Computed values

HSE06+D3 predicts that orthorhombic LuScTe2BrCl in Pmm2 (remark: without LO-TO splitting) has a highest zone-center phonon of 279 cm-1.

PBEsol predicts that Ac2PH2Br in P-3m1 has a volume of 21 Å³/atom.

Stillinger-Weber (force field) gives Cd4SSe2Te in I-4 an elastic constant C44 of 34.08 GPa, a highest zone-centre vibration of the computed cell of 342.8 cm⁻¹, a Poisson's ratio (Hill average) of 0.262, a longitudinal speed of sound in a polycrystal of 4.043 km/s, a transverse speed of sound in a polycrystal of 2.296 km/s and an elastic Debye temperature of 249.0 K.

SCAN gives rhombohedral lead selenide (Pb2Se3) in R-3m a density of states within about 0.2 eV of the Fermi level of 0.543 states/eV per atom.

HISS predicts that rhombohedral ordered In0.8Ga0.2P0.4Sb0.6 in R3m has a theoretical band gap of 0.4 eV.

HISS gives tetragonal sodium magnesium tin selenide (Na2MgSnSe4) in I-4 (under 0.5 GPa pressure) a theoretical smallest direct gap of 3.089 eV.

r2SCAN predicts that monoclinic intermetallic Ti3W5 in C2 has an electron-phonon coupling constant λ of 0.496 and an electrons' mean free path at 300 K of 4.678 nm.

r2SCAN predicts that purple plague (AuAl2) in Fm-3m (-1.5% (111) biaxial strain, out-of-plane dimension fixed) has a mean distance to the nearest neighbour of 2.574 Å, a shortest distance from Al to its first shell of neighbours of 2.574 Å and a longest distance from Al to its first shell of neighbours of 2.585 Å.

SevenNet-0+D3(BJ) (machine-learned potential) gives monoclinic strontium zinc gallium oxide (SrZnGa2O5) in C2 a formation energy of -2.0 eV/atom.

HSE06 gives orthorhombic Mo3Ge2Si4 in C222 (lattice parameters set to Ta3Ge2Si4 values) a theoretical band gap of 0.4 eV.

PBEsol+DMFT predicts that orthorhombic FeCoNiZnN in Pmmm has a largest lasting moment of a d shell in the paramagnet of 1.793 μB, a largest instantaneous moment of a d shell of 2.293 μB and a mass enhancement of the quasiparticles of 3.332.

r2SCAN predicts that orthorhombic Ta4ZrNbW2Co4 in Amm2 has a longest distance from Nb to its first shell of neighbours of 3.242 Å.